1. P42/mnm TiO2(100) on P-6m2 WC(10-10): r2SCAN+rVV10 (remark: this method missed its lab check) out-of-plane high-frequency dielectric constant of the film 6.54
2. orthorhombic YAlO₃ (110) on a hexagonal Ru (0001) substrate: r2SCAN+rVV10 (remark: this method missed its lab check) out-of-plane high-frequency dielectric constant of the film 3.87
3. cubic BN (110) on a W (110) [Im3̄m] substrate: r2SCAN+rVV10 (remark: this method missed its lab check) out-of-plane high-frequency dielectric constant of the film 4.47
4. monoclinic HfZrO₄ (102̄) on a cubic Al (111) substrate: r2SCAN+rVV10 (remark: this method missed its lab check) out-of-plane high-frequency dielectric constant of the film 4.85
5. tetragonal HfO₂ (101) on a cubic Ir (111) substrate: r2SCAN+rVV10 (remark: this method missed its lab check) out-of-plane high-frequency dielectric constant of the film 4.77
6. cubic ZrO₂ (110) (distorted by relaxation) on a tetragonal MoO₂ (100) substrate: r2SCAN+rVV10 (remark: this method missed its lab check) out-of-plane high-frequency dielectric constant of the film 5.30
7. epitaxial BaSrO (75% Ba) on a Si (100) substrate, with 4 added O atoms: r2SCAN+rVV10 (remark: not checked against measurements) out-of-plane high-frequency dielectric constant of the film 3.88
8. P4/nmm LaOF(001) on P63mc MoN(10-10): r2SCAN+rVV10 (remark: this method missed its lab check) out-of-plane high-frequency dielectric constant of the film 3.15
9. orthorhombic YScO₃ (110) on a tetragonal TiAl (101) substrate: r2SCAN+rVV10 (remark: this method missed its lab check) out-of-plane high-frequency dielectric constant of the film 4.36
10. cubic HfO₂ (111) (distorted by relaxation) on a cubic NbN (100) substrate: r2SCAN+rVV10 (remark: this method missed its lab check) out-of-plane high-frequency dielectric constant of the film 4.85
11. rhombohedral AlF₃ (112̄0) on a hexagonal Ru (101̄0) substrate: r2SCAN+rVV10 (remark: this method missed its lab check) out-of-plane high-frequency dielectric constant of the film 1.98
12. Fm-3m CaF2(111) on Fm-3m NiSi2(111): r2SCAN+rVV10 (remark: this method missed its lab check) out-of-plane high-frequency dielectric constant of the film 2.21
13. a-Si₃N₄ on a Si (111) substrate, slab 3 of 3: r2SCAN+rVV10 (remark: not checked against measurements) out-of-plane high-frequency dielectric constant of the film 3.99
14. trigonal La₂O₃ (0001) on a hexagonal Co (0001) substrate: r2SCAN+rVV10 (remark: this method missed its lab check) out-of-plane high-frequency dielectric constant of the film 4.42
15. rhombohedral YOF (0001) on a single-layer WS₂ substrate: r2SCAN+rVV10 (remark: this method missed its lab check) out-of-plane high-frequency dielectric constant of the film 3.11
16. cubic HfO₂ (110) on a cubic Ni (110) substrate: r2SCAN+rVV10 (remark: this method missed its lab check) out-of-plane high-frequency dielectric constant of the film 4.93
17. rhombohedral AlF₃ (011̄2) on a cubic TaC (100) substrate: r2SCAN+rVV10 (remark: this method missed its lab check) out-of-plane high-frequency dielectric constant of the film 1.98
18. tetragonal MgF₂ (100) on a cubic TiC (100) substrate: r2SCAN+rVV10 (remark: this method missed its lab check) out-of-plane high-frequency dielectric constant of the film 1.96
19. orthorhombic SrZrO₃ (010) on a hexagonal MoN (101̄0) substrate: r2SCAN+rVV10 (remark: this method missed its lab check) out-of-plane high-frequency dielectric constant of the film 4.25
20. tetragonal ZrSiO₄ (110) on a cubic RuAl (100) substrate: r2SCAN+rVV10 (remark: this method missed its lab check) out-of-plane high-frequency dielectric constant of the film 3.83
21. HfO₂ (110) [Pca2₁] on a cubic NiAl (110) substrate: r2SCAN+rVV10 (remark: this method missed its lab check) out-of-plane high-frequency dielectric constant of the film 4.78
22. cubic CaF₂ (110) on a cubic TiN (100) substrate: r2SCAN+rVV10 (remark: this method missed its lab check) out-of-plane high-frequency dielectric constant of the film 2.21
23. rhombohedral AlF₃ (011̄2) on a cubic Ta (110) substrate: r2SCAN+rVV10 (remark: this method missed its lab check) out-of-plane high-frequency dielectric constant of the film 1.98
24. cubic BaZrO₃ (100) (distorted by relaxation) on a cubic Pd (100) substrate: r2SCAN+rVV10 (remark: this method missed its lab check) out-of-plane high-frequency dielectric constant of the film 4.52
25. cubic CaF₂ (111) on a cubic Ni (111) substrate: r2SCAN+rVV10 (remark: this method missed its lab check) out-of-plane high-frequency dielectric constant of the film 2.21
26. trigonal GeO₂ (101̄0) on a single-layer WS₂ substrate: r2SCAN+rVV10 (remark: this method missed its lab check) out-of-plane high-frequency dielectric constant of the film 2.99
27. P4/nmm LaOBr(001) on Im-3m Nb(110): r2SCAN+rVV10 (remark: this method missed its lab check) out-of-plane high-frequency dielectric constant of the film 4.27
28. Pmc21 ScAlN2(110) on Im-3m Mo(110): r2SCAN+rVV10 (remark: this method missed its lab check) out-of-plane high-frequency dielectric constant of the film 5.37
29. SiO₂ (100) [I4̄2d] on a hexagonal Ti (0001) substrate: r2SCAN+rVV10 (remark: this method missed its lab check) out-of-plane high-frequency dielectric constant of the film 2.20
30. rhombohedral Ga₂O₃ (0001) on a cubic Ni (111) substrate: r2SCAN+rVV10 (remark: this method missed its lab check) out-of-plane high-frequency dielectric constant of the film 3.95
31. hexagonal BN (0001) on a cubic Al (111) substrate: r2SCAN+rVV10 (remark: this method missed its lab check) out-of-plane high-frequency dielectric constant of the film 2.74
32. SiO₂ on a 4H-SiC (0001) substrate: r2SCAN+rVV10 (remark: not checked against measurements) out-of-plane high-frequency dielectric constant of the film 2.21